alpha-Ga$_{2}$O$_{3}$ (space group R-3c), interstitial tungsten atom (W$_\text{i}$), atoms exchanged with reservoirs of the pure elements / r2SCAN with HSE06 band edges (remark: a lower state may be missing; an unsure finite-size correction; not checked against measurements) / formation energy with Fermi level in mid gap: 1.87 eV / most stable charge with Fermi level in mid gap: 5 e
GeSi3 (space group P-4m2), Sn on Si's site, an ordered alloy, on the 2g site with 2 Si + 2 Ge neighbours at a mean 2.38 Å, with the pure elements as reservoirs / rev-vdW-DF2 with HSE06 band edges (remark: not checked against measurements) / formation energy with Fermi level in mid gap: 0.56 eV / most stable charge with Fermi level in mid gap: 0.00 e
InAl7N8 (space group Cm), Ti on In's site, an ordered alloy, with the pure elements as reservoirs / r2SCAN with HSE06 band edges (remark: not checked against measurements) / formation energy with Fermi level in mid gap: -3.82 eV / most stable charge with Fermi level in mid gap: 1 e
ZnInGaO4 (space group R3m), P on Zn's site, with the pure elements as reservoirs / r2SCAN with HSE06 band edges (remark: an unsure finite-size correction; not checked against measurements) / formation energy with Fermi level in mid gap: -3.97 eV / most stable charge with Fermi level in mid gap: 3 e